Computed values

hexagonal gallium(III) nitride, substitutional Nb on the Ga site, charge 0, spin 1, about C3v symmetry, nucleus: Nb with 4 N at 2.06 to 2.16 Å, part of the defect and with the most spin
functional: DFT-HSE06
remark: transition-metal guests' couplings missed their lab check; much of the isotropic part may be the PAW potential's error; the PAW potential put a test molecule's isotropic part far off; the orbital term is left out, and may be large
principal ⁹³Nb hyperfine value (smallest in size): -143 MHz
principal ⁹³Nb hyperfine value (middle in size): -210 MHz
principal ⁹³Nb hyperfine value (largest in size): -210 MHz
core-polarization part of the isotropic ⁹³Nb hyperfine coupling: -39.9 MHz

monoclinic hafnium dioxide in P21/c, substitutional Nb on the Hf site paired with a H interstitial, charge +1, spin 1/2, about C1 symmetry, nucleus: Nb with 7 O at 2.05 to 2.20 Å and 1 H at 2.33 Å, part of the defect and with the most spin
functional: DFT-HSE06
remark: transition-metal guests' couplings missed their lab check; much of the isotropic part may be the PAW potential's error; the PAW potential put a test molecule's isotropic part far off; the orbital term is left out, and may be large
principal ⁹³Nb hyperfine value (smallest in size): -133 MHz
principal ⁹³Nb hyperfine value (middle in size): -191 MHz
principal ⁹³Nb hyperfine value (largest in size): -470 MHz
core-polarization part of the isotropic ⁹³Nb hyperfine coupling: -49.3 MHz